hexagonal Mn3Cu3SiAs2 (No. 189) | r2SCAN meta-GGA | ΔE_f: -0.23 eV per atom
monoclinic NaLaLu2O5 (No. 8) | DD-r²SCANH with spin-orbit coupling | energy by which the lowest direct gap exceeds the band gap with the DD-r2SCANH functional: 0.13 eV
orthorhombic BaAl4Te7 (No. 31) | r²SCAN+rVV10 | ΔE_f: -0.81 eV per atom
orthorhombic LiBaSb (No. 62) | r2SCAN meta-GGA | calculated VBM–CBM gap: 0.90 eV
ScPd2Al3 (P6/mmm) | r2SCAN meta-GGA | volume per atom: 16.8 Å^3/atom
rhombohedral Ge2H2O3 (No. 148) | r²SCAN+D4 | magnetic moment per atom: 0.00 μB per atom
orthorhombic LuCoNi2B2 (No. 65) | r2SCAN meta-GGA | magnetic moment per atom: 0.00 μB per atom
cubic Pt2Ge (No. 225) | GGA-PBE | mass density: 15.08 g/cc | energy above the lowest-energy combination of other phases: 33 meV atom⁻¹ | cohesive energy per atom: 5.30 eV per atom | DOS at the Fermi level: 0.77 per eV per atom